When boron substituting for aluminum (B(Al)) (site 2 of 4) in InGaAl₄As₆ (indium gallium aluminum arsenide) (Pm) (1 in every 16 substituted) is calculated with HSE06, the theoretical width of the largest electronic gap close to E_F is 1.793 eV and the theoretical HOMO-LUMO energy gap ΔE_HL is 1.793 eV.
When cadmium(II) oxide (Pm3̄n) is calculated with revTPSS, the theoretical width of the largest electronic gap close to E_F is 0.372 eV and the theoretical HOMO-LUMO energy gap ΔE_HL is 0.372 eV. Experiment gives CdO (phase not stated) a band gap of 0.84 eV (100 K, indirect, thermoreflectance).
We ran HSE06 on a 2D sheet of cadmium(II) iodide and found that its theoretical width of the largest electronic gap close to E_F is 3.470 eV and its theoretical HOMO-LUMO energy gap ΔE_HL is 3.470 eV.
We ran HSEsol on antimony substituting for arsenic (Sb(As)) in CuCo₂As₂O₈ (P1̄) (1 in every 8 substituted) (remark: doubtful) and found that its theoretical width of the largest electronic gap close to E_F is 2.466 eV.
When CsC₂O₂ (C2/m) is calculated with HISS, the theoretical width of the largest electronic gap close to E_F is 4.745 eV and the theoretical HOMO-LUMO energy gap ΔE_HL is 4.745 eV.
We ran GW (G0W0@r²SCAN) on N substituting for O (5-fold site) in Ba3SrTa2O9 (P63/m) (1 in 18) and found that its theoretical width of the largest electronic gap close to E_F is 2.413 eV and its theoretical HOMO-LUMO energy gap ΔE_HL is 2.230 eV.
When SrSn2Te3 (Pmc21) is calculated with PBEsol, the theoretical width of the largest electronic gap close to E_F is 0.339 eV and the theoretical HOMO-LUMO energy gap ΔE_HL is 0.339 eV.
We ran optB86b-vdW on Cd₂HgS₂Se (Cmc2₁) and found that its theoretical width of the largest electronic gap close to E_F is 0.329 eV and its theoretical HOMO-LUMO energy gap ΔE_HL is 0.329 eV.